Computed values

Hf6VAs2 (P-62m), (10-10) surface, 12.7 Å film by PET-MAD-S 1.6 (machine-learned potential) -> surface energy 1.6 J/m2
tetragonal Np2Se5 (P42/nmc) by OFR2 -> density of states within about 0.4 eV of the Fermi level 0.992 states/eV per atom, spin polarisation near the Fermi level 84.93 %, largest spin moment on one atom 3.326 μB
trigonal HfNbInC (P-3m1), neutral Nb_i, 32-atom simulation cell, with respect to the elemental phases by vdW-DF-cx (remark: doubtful: it includes the strain energy of another functional's geometry) -> formation energy 5.1 eV
BaCu3O4 (Cmmm), Mg substituting for Cu (site 1 of 2), 1 in 12 by r2SCAN -> density of states within about 0.4 eV of the Fermi level 0.040 states/eV per atom, spin polarisation near the Fermi level 53.57 %, net spin moment of the cell 5 μB, largest spin moment on one atom 0.601 μB
orthorhombic Sc3Ru2Co (Cmmm) by SevenNet-0 (machine-learned potential) (remark: without LO-TO splitting) -> highest zone-center phonon 234 cm-1
Nb2Pd4InGa (Pmmm), Li substituting for Pd, 1 in 16 by r2SCAN -> density of states within about 0.4 eV of the Fermi level 0.609 states/eV per atom
Na2FeSe2 (Ibam), neutral Se vacancy, 30-atom cell by TASK (remark: not the ground state) -> net spin moment of the cell 22 μB, largest spin moment on one atom 3.442 μB
cubic Ti3Sn (Pm-3m), Pb_Ti, substitution level 1/24 by PBEsol -> density of states within about 0.4 eV of the Fermi level 1.344 states/eV per atom
monoclinic In2SSeTe (Cm), ultrathin sheet, 1-layer slab by r2SCAN+D3(BJ) (remark: doubtful: so small a gap may close between the k-points) -> calculated band gap 0.1 eV
(001)-oriented orthorhombic ordered BaSe0.5Te0.5 surface (Pmmn), 9.6 Å thin film by TASK -> ionization potential 4.2 eV
Se (C2/c) by TASK -> electron effective mass 0.22 m_e
orthorhombic Rh5Ge3 (Pbam) by optPBE-vdW -> density of states within about 0.4 eV of the Fermi level 0.531 states/eV per atom